When Re diffusion in bulk fcc Ir is calculated with r²SCAN (remark: this method missed its lab check; not relaxed in its magnetic state), the migration barrier of the pair of substitutional Re and a vacancy on Ir sites is 3.38 eV.